{"compound": "the gas-phase dissociative ionization e⁻ + RuH2(PF3)3 → RuH(PF3)3⁺ + H + 2 e⁻", "method": "r2SCAN-D4//ωB97X-D3(BJ)", "remark": "not checked against measurements", "thermochemical threshold energy at 0 K [eV]": 10.26}
{"compound": "amorphous In-Ga-Zn oxide (In:Ga:Zn = 2:2:1)", "system": "O atom (bonded to 2 In and 1 Ga; 2.75 Å from the defect) at interstitial H (charge -1; as a hydroxyl; nearest metals Ga at 2.4 Å, In at 2.6 Å, In at 2.7 Å, In at 3.2 Å and In at 3.2 Å)", "method": "r2SCAN", "remark": "not checked against measurements; a learned potential made the glass; metals trap two of the electrons, and in HSE06 such forms are almost never as stable as charge +1; includes a lasting rearrangement of the glass; without the cell's charged background, about 0.2 eV higher per unit of positive charge; with the core hole its sign may differ", "initial-state O 1s binding-energy shift (relative to its element's mean in the defect-free film) [eV]": 0.26, "initial-state O 1s binding-energy shift (relative to the same atom without the defect) [eV]": 0.06}
{"compound": "bare (010) surface of NiSi (space group Pnma, b < a and b < c)", "system": "O atom (bonded to 2 Si of the surface) of reacted RuO4 (split into O3Ru (on Ni and Si) and O (on Si)), coverage 0.89 per nm²", "method": "r2SCAN on r2SCAN+rVV10 geometries", "remark": "the thin slab distorts; the surface is metastable, as it has a lower form; other products may be lower", "Bader charge of O (ground state) [e]": -1.62, "Bader charge of O (with the core hole, counting its charge) [e]": -0.99, "adsorbate's gain of Bader electrons with the core hole (which overstates the charge transfer)": 0.44}
{"compound": "oxygen vacancy (V_O) in low-density amorphous InGaZnO₄ (ρ = 5.24 g/cm³)", "system": "168-atom sample no. 6, Fermi level at the conduction band minimum, against ½O2", "method": "HSE06 (relaxed in HSE06)", "remark": "a learned potential made the glass; not checked against measurements; corrected for the glass's own relaxation", "lowest formation energy plus long-range migration barrier (charge +2) [eV]": 4.65}
{"compound": "O vacancy near an interface of the HfO₂/SiO₂/Si(001) stack", "system": "2.1 Å into the amorphous SiO2 from interface 3, the second interface of SiO2 with HfO2, total charge 0, reaction: Si-Si + H2 → Si-H + H-Si", "method": "HISS + transition-state theory with a kT/h prefactor", "remark": "one path at one site in one model; may include a change elsewhere in the stack; not checked against measurements", "log10 of the zero-point-corrected forward rate per second (at 125 °C)": -13.2, "log10 of the zero-point-corrected forward rate per second (at 400 °C)": -2.3, "log10 of the zero-point-corrected reverse rate per second (at 125 °C)": -34.2, "log10 of the zero-point-corrected reverse rate per second (at 400 °C)": -14.7}
{"compound": "SiBrCl adsorbed on Si-terminated TiSi(210) (axes b < c < a)", "method": "RPBE//rev-vdW-DF2", "remark": "the same calculation in rev-vdW-DF2 missed its lab check", "formation energy (against HCl(g), SiH4(g), HBr(g) and H2(g)) [eV]": -1.66}
{"compound": "gas-phase reaction Hf(MeCp)Me3 → Hf(MeCp)Me2 + Me", "method": "PBE0-D3(BJ)", "Hf-C distance to the leaving ligand in the reactant [Å]": 2.216, "total Wiberg-Mayer bond order to the leaving ligand": 0.84, "relaxed force constant of the bond that breaks [N/m]": 186, "Bader charge on the leaving ligand in the reactant [e]": -0.58, "electronic dissociation energy to unrelaxed fragments [kJ/mol]": 383}
{"compound": "CHC* on Al-terminated Al₃Ti(110)", "method": "optB88-vdW//rev-vdW-DF2", "remark": "the same calculation in rev-vdW-DF2 missed its lab check", "formation energy (against CH4(g) and H2(g)) [eV]": 2.88}